First-principles data

[DFT-r2SCAN] TiCo₂Sn₂ intermetallic (No. 59): mean atoms-in-molecules (AIM) charge on Ti = 1.34 e, mean atoms-in-molecules (AIM) charge on Co = -0.74 e, mean atoms-in-molecules (AIM) charge on Sn = 0.07 e
[DFT-r2SCAN] Ti₃Ni₂Ga₃ intermetallic (No. 189): mean atoms-in-molecules (AIM) charge on Ti = 1.35 e, mean atoms-in-molecules (AIM) charge on Ni = -1.23 e, mean atoms-in-molecules (AIM) charge on Ga = -0.53 e